| compound | symmetry | system | theory | remark | result |
|---|---|---|---|---|---|
| V3Si5C8 | P3m1 | fixed Nb3Si5C8 cell | r2SCAN meta-GGA | - | near-Fermi-level density of states (DOS, window half-width ≈ 0.4 eV) 0.306 states/eV per atom; spin polarization P close to the Fermi level 82.32 %; maximum spin magnetic moment on a single atom 1.113 Bohr magnetons |
| Ni6Cu5Al | Immm | +2% uniaxial strain along [010] | EV93 | - | near-Fermi-level density of states (DOS, window half-width ≈ 0.4 eV) 1.106 states/eV per atom |
| CoNi8CuSn2 | P3m1 | - | r2SCAN+rVV10 | - | near-Fermi-level density of states (DOS, window half-width ≈ 0.4 eV) 0.855 states/eV per atom; spin polarization P close to the Fermi level -39.88 %; maximum spin magnetic moment on a single atom 2.157 Bohr magnetons |
| Ti2Nb4Ni9 | Cm | - | GAM | - | near-Fermi-level density of states (DOS, window half-width ≈ 0.4 eV) 1.026 states/eV per atom |
| Ti4InAs3 | P63/mmc | - | HSE12 | - | near-Fermi-level density of states (DOS, window half-width ≈ 0.4 eV) 0.401 states/eV per atom |
| YMn2Co2 | I4/mmm | -0.5% (110) biaxial strain | r2SCAN meta-GGA | doubtful | near-Fermi-level density of states (DOS, window half-width ≈ 0.4 eV) 0.577 states/eV per atom; maximum spin magnetic moment on a single atom 3.419 Bohr magnetons; elastic strain energy 0.542 meV/atom; mean in-plane stress (negative in compression) -1.113 GPa |
| Ir8Ni3 | C2/m | - | DFT (PBEsol) | - | near-Fermi-level density of states (DOS, window half-width ≈ 0.4 eV) 1.179 states/eV per atom |
| Fe6C3N2 | R-3m | at p = 2 GPa | AM05 | - | near-Fermi-level density of states (DOS, window half-width ≈ 0.4 eV) 0.860 states/eV per atom |
| Ta4CrW3N4 | I4mm | +3% biaxial strain in the (001) plane | r2SCAN meta-GGA | - | near-Fermi-level density of states (DOS, window half-width ≈ 0.4 eV) 0.324 states/eV per atom; mean in-plane stress (negative in compression) 18.17 GPa |
| Nb4WCr3N4 | Amm2 | -0.5% uniaxial strain parallel to [100] | HSE12 | - | near-Fermi-level density of states (DOS, window half-width ≈ 0.4 eV) 0.255 states/eV per atom |
| alpha-IrSn4 | - | - | BEEF-vdW | - | near-Fermi-level density of states (DOS, window half-width ≈ 0.4 eV) 0.318 states/eV per atom |
| MnCo2Fe9 | P4/mmm | - | DFT (PBEsol) | doubtful | near-Fermi-level density of states (DOS, window half-width ≈ 0.4 eV) 1.324 states/eV per atom; spin polarization P close to the Fermi level -6.66 %; polycrystalline shear modulus in the Voigt-Reuss-Hill approximation 149.6 GPa; modulus of elasticity (Hill average) 365.6 GPa; C11 341.2 GPa; C12 171.6 GPa |
| UAuSb2 | P4/nmm | +3% (001) biaxial strain | rVV10 | - | near-Fermi-level density of states (DOS, window half-width ≈ 0.4 eV) 1.377 states/eV per atom; maximum spin magnetic moment on a single atom 2.283 Bohr magnetons |
| TiVSn2S8 | P-3m1 | - | rVV10 | - | near-Fermi-level density of states (DOS, window half-width ≈ 0.4 eV) 0.315 states/eV per atom; spin polarization P close to the Fermi level 60.85 %; maximum spin magnetic moment on a single atom 1.146 Bohr magnetons |
| HfTa2VS8 | P2/m | - | rVV10 | - | near-Fermi-level density of states (DOS, window half-width ≈ 0.4 eV) 0.456 states/eV per atom; spin polarization P close to the Fermi level 34.31 %; maximum spin magnetic moment on a single atom 1.466 Bohr magnetons |
| TaNb2MoS8 | P-6m2 | uniaxial strain ∥ [1-100]: +4.5%, transverse dimensions constant | r2SCAN+D3(BJ) | - | near-Fermi-level density of states (DOS, window half-width ≈ 0.4 eV) 0.518 states/eV per atom; elastic strain energy 21.65 meV/atom; stress along the uniaxial loading direction (positive for tension) 7.991 GPa |
| Ni2Se3S | C2/m | -0.75% biaxial strain in the (010) plane | DFT-LDA | - | near-Fermi-level density of states (DOS, window half-width ≈ 0.4 eV) 0.491 states/eV per atom |
| Mn3Fe7Co2Pd2 | P4mm | - | r2SCAN meta-GGA | - | near-Fermi-level density of states (DOS, window half-width ≈ 0.4 eV) 0.759 states/eV per atom; spin polarization P close to the Fermi level -14.27 % |
| NbTe2 | P63/mmc | - | HSE06+D3(BJ) | - | near-Fermi-level density of states (DOS, window half-width ≈ 0.4 eV) 0.541 states/eV per atom |
| CrTi2Te4 | C2/m | up-up-down magnetic order | r2SCAN meta-GGA | - | near-Fermi-level density of states (DOS, window half-width ≈ 0.4 eV) 0.631 states/eV per atom; spin polarization P close to the Fermi level -2.03 %; maximum spin magnetic moment on a single atom 3.623 Bohr magnetons |
| HfZrN2 | C2/m | - | DFT-LDA | - | near-Fermi-level density of states (DOS, window half-width ≈ 0.4 eV) 0.298 states/eV per atom |
| Y4Ir7Pb6 | Im-3m | +0.5% uniaxial strain along [001] | HSE06 hybrid DFT | - | near-Fermi-level density of states (DOS, window half-width ≈ 0.4 eV) 0.296 states/eV per atom; elastic strain energy 0.344 meV/atom; stress along the uniaxial loading direction (positive for tension) 1.055 GPa |
| Pd9NiCu2 | P4/mmm | - | DFT (PBEsol) | - | near-Fermi-level density of states (DOS, window half-width ≈ 0.4 eV) 1.270 states/eV per atom; spin polarization P close to the Fermi level -17.96 %; maximum spin magnetic moment on a single atom 0.737 Bohr magnetons |
| CrRh | Amm2 | - | DFT-LDA | - | near-Fermi-level density of states (DOS, window half-width ≈ 0.4 eV) 0.990 states/eV per atom |